Crystal, Symmetry, Case, Method, Remark, Result
As2Ni2Zr, I4/mmm, -, MS-PBEl, -, density of states within about 0.2 eV of the Fermi energy 0.487 states/eV per atom
Zr4Ir2Co, R-3m, -, r2SCAN meta-GGA, -, density of states within about 0.2 eV of the Fermi energy 0.518 states/eV per atom; spin polarization near the Fermi level 29.58 %; largest on-site spin moment 1.504 Bohr magnetons
FeSi2Sn, Cmcm, in the FeAlSi2 lattice, DFT (PBEsol), -, density of states within about 0.2 eV of the Fermi energy 0.427 states/eV per atom
Ta2Si2CGe3, Cmm2, -, DFT-LDA, -, density of states within about 0.2 eV of the Fermi energy 0.600 states/eV per atom
SeSn2, P6_3/mmc, -, r2SCAN+SOC, doubtful, density of states within about 0.2 eV of the Fermi energy 0.418 states/eV per atom
Co2SSe2, R-3m, on the lattice of Mn2SSe2, rev-vdW-DF2, -, density of states within about 0.2 eV of the Fermi energy 0.656 states/eV per atom
Al4Ni5W, P4/mmm, -, HSEsol, -, density of states within about 0.2 eV of the Fermi energy 0.423 states/eV per atom
Cr2HfIn, P4/mmm, -, OFR2, not the ground state; doubtful, density of states within about 0.2 eV of the Fermi energy 0.645 states/eV per atom; avg. Fermi velocity v_F 2.653 10⁵ m/s; spin polarization near the Fermi level -51.78 %
rock-salt HgO, Fm-3m, pressurized to 4 GPa, MS1, -, density of states within about 0.2 eV of the Fermi energy 0.379 states/eV per atom; avg. Fermi velocity v_F 3.217 10⁵ m/s
Ga2Mo3, P4/mbm, -, rev-vdW-DF2, -, density of states within about 0.2 eV of the Fermi energy 0.756 states/eV per atom
V3Pd2Pt, P4/mmm, +1.6% uniaxial strain along [110], r2SCAN meta-GGA, -, density of states within about 0.2 eV of the Fermi energy 0.808 states/eV per atom; ΔE vs. the undeformed cell 1.870 meV per atom; applied uniaxial stress (σ > 0 for tension) 2.681 GPa
GaIn2La3, P-3m1, -0.8% (11-20) biaxial strain, mBEEF, -, density of states within about 0.2 eV of the Fermi energy 0.528 states/eV per atom
GeNi2Zr, P6_3/mmc, -, r2SCAN meta-GGA, -, density of states within about 0.2 eV of the Fermi energy 0.707 states/eV per atom
CoCu2Ga2PtZr2, P-4m2, -, DFT (PBEsol), -, density of states within about 0.2 eV of the Fermi energy 0.645 states/eV per atom
CoGeTi, P-62m, -, optB88-vdW, -, density of states within about 0.2 eV of the Fermi energy 0.915 states/eV per atom; largest on-site spin moment 0.000 Bohr magnetons
Cu3Nb, Fm-3m, -, WC, -, density of states within about 0.2 eV of the Fermi energy 0.372 states/eV per atom; avg. Fermi velocity v_F 4.110 10⁵ m/s
Cu3Au-type Ni3Pt, -, -, r2SCAN meta-GGA, "doubtful: the cells may be in different spin or electronic states, so their differences needn't come from the stated change", density of states within about 0.2 eV of the Fermi energy 1.249 states/eV per atom; avg. Fermi velocity v_F 2.936 10⁵ m/s; spin polarization near the Fermi level -75.04 %
PdTa6V2, Immm, -, GAM, -, density of states within about 0.2 eV of the Fermi energy 0.972 states/eV per atom
Au3Mo, R-3m, -, AM05, doubtful, density of states within about 0.2 eV of the Fermi energy 0.664 states/eV per atom
Cl3HgK, Pm-3m, -, LDA+SOC, -, density of states within about 0.2 eV of the Fermi energy 0.142 states/eV per atom
As3OTaY2, Immm, -, DFT-LDA, -, density of states within about 0.2 eV of the Fermi energy 0.176 states/eV per atom
Al3Ru5, Cmmm, -, r2SCAN meta-GGA, not the ground state, density of states within about 0.2 eV of the Fermi energy 0.566 states/eV per atom; spin polarization near the Fermi level -3.18 %; largest on-site spin moment 1.512 Bohr magnetons
AgSr5, P4/mmm, +2% (100) biaxial strain, DFT-LDA, -, density of states within about 0.2 eV of the Fermi energy 1.112 states/eV per atom; average in-plane stress (tensile positive) 1.081 GPa
Cd5Sc4Ta, P4/mmm, -, HSE06 hybrid DFT, -, density of states within about 0.2 eV of the Fermi energy 0.549 states/eV per atom
As4TiZr3, P3m1, -, DFT-LDA, -, density of states within about 0.2 eV of the Fermi energy 0.366 states/eV per atom
Fe5Pt4Ni, Pmmm, -, DFT (PBEsol), -, density of states within about 0.2 eV of the Fermi energy 0.648 states/eV per atom; spin polarization near the Fermi level -35.07 %; largest on-site spin moment 2.879 Bohr magnetons
Co2GePd2Si, P4mm, -, HISS, -, density of states within about 0.2 eV of the Fermi energy 0.320 states/eV per atom; spin polarization near the Fermi level 7.49 %; largest on-site spin moment 2.273 Bohr magnetons
Ba3Ge2Sn2, Immm, in the Ba3Ga2Ge2 lattice, r2SCAN meta-GGA, -, density of states within about 0.2 eV of the Fermi energy 0.479 states/eV per atom
Fe4Rh, I4/m, -, r2SCAN-L, -, density of states within about 0.2 eV of the Fermi energy 0.593 states/eV per atom; spin polarization near the Fermi level 5.24 %; largest on-site spin moment 2.681 Bohr magnetons
MnZr2, I4/mmm, -, OFR2, -, density of states within about 0.2 eV of the Fermi energy 1.204 states/eV per atom; avg. Fermi velocity v_F 2.681 10⁵ m/s
YWO4, Cmmm, -, DFT-LDA, -, density of states within about 0.2 eV of the Fermi energy 0.422 states/eV per atom
CeMg2Si2-type As2BaPd2, -, pressurized to 3 GPa, WC, -, density of states within about 0.2 eV of the Fermi energy 0.365 states/eV per atom; H − H(I4/mmm) 28.97 meV per atom